Computed values

compound; method; height of Hf above the clean surface's top atoms [Å]; displacement of Hf from the lattice site [Å]; distance from Hf to the nearest Rh [Å]; Bader charge of Hf [e]; largest displacement of a host atom [Å]
substitutional Hf at a lattice site 0.7 Å below the stepped Rh(211) surface; rev-vdW-DF2; -0.53; 0.18; 2.65; 1.53; 0.06